DFT results

D022-TiGa3, lattice fixed to that of TiAl3
functional: r2SCAN+rVV10
density of states within about 0.2 eV of the Fermi energy: 0.373 states/eV per atom
average electron speed at the Fermi level: 5.441 10⁵ m/s

Zr3GeO8 (Pmmm, no. 47), +3% strain applied along the [010] axis
functional: LAK
calculated lowest direct band-gap energy E_dir: 1.882 eV